| Crystal | Space group | System | Theory | Remark | Result |
|---|---|---|---|---|---|
| KTlAu2I4 | I222 | - | GW (G₀W₀@PBE) | doubtful: the step to a band edge, which was taken from another method's bands, may not hold here | calculated band-gap energy 3.61 eV |
| Ti6Co7Al16 | Fm-3m | neutral Co vacancy (site 1 of 2), 29-atom cell, from the pure elements | N12 | - | formation energy E_f 1.39 eV |
| FeCoNi3 | Cmcm | - | r2SCAN | - | heat of formation -0.09 eV per atom |
| Nb11PdSe16 | Pm | - | HISS | - | density of states within about 0.4 eV of the Fermi energy 0.239 states/eV per atom |
| Pd3In2Sb (100) | Cmcm | film 12.2 angstroms in thickness | PBEsol | - | density of states within about 0.2 eV of the Fermi energy 0.502 states/eV per atom |
| ScHf6N8 | Fm-3m | neutral vacant hafnium site, 30-atom supercell | rev-vdW-DF2 | - | density of states within about 0.4 eV of the Fermi energy 0.102 states/eV per atom |
| MgCdZn2Te4 | Pm | neutral zinc-on-cadmium antisite, supercell size: 32 atoms, reference: pure elements | r2SCAN | - | formation energy E_f -0.03 eV |
| Hf3Pd5 (110) | P4/mmm | film 7.2 angstroms in thickness | PBEsol | - | surface energy 1.71 J m⁻² |
| Cs2MnCl6 | Fm-3m | neutral Mn interstitial, 36-atom cell | PBEsol | - | total spin moment per cell 19 μB; maximum atom-resolved spin moment 3.975 μB |
| ZrNbRu2 | Fm-3m | neutral vacant zirconium site, supercell size: 32 atoms, reference: pure elements | r2SCAN | - | formation energy E_f 1.91 eV |
| Sc4NS (010) | C2/m | film 6.7 angstroms in thickness | r2SCAN | - | average nearest-neighbour interatomic distance 2.197 Å; slab thickness between the outermost nuclei 5.776 Å; closest atom–atom distance 1.997 Å |
| PbSnTe2 | Amm2 | - | rSCAN | - | CBM effective mass 0.19 m_0 |
| AgInP2Se6 | P-31c | atomically thin sheet, 2-layer-thick film | r2SCAN+rVV10 | - | ionization energy 5.66 eV |
| ZrNb2C3 | Immm | neutral Zr vacancy, 30-atom cell | PBEsol | - | density of states within about 0.4 eV of the Fermi energy 0.286 states/eV per atom |
| TaMn4Rh | F-43m | nickel dopant on a rhodium site, on 1 of 4 sublattice sites | rMS-RPBEl | doubtful: it includes the strain energy of another functional's geometry | substitution energy E_sub 0.80 eV |
| LiBC2O4F2 | Cmcm | chlorine dopant on an oxygen site (site 1 of 2), on 1 of 16 sublattice sites | PBEsol | - | calculated widest band gap in the vicinity of the Fermi level 2.720 eV; calculated highest occupied to lowest unoccupied eigenvalue gap 0.710 eV |